DFT results

[HSE06] LaTeO₃F in No. 2, under uniaxial strain of +1% in the [100] direction: computed E_g (direct) = 5.119 eV
[HSEsol] Ta₂Fe in No. 164, 2.5 GPa: atomic volume = 14.8 Å³ per atom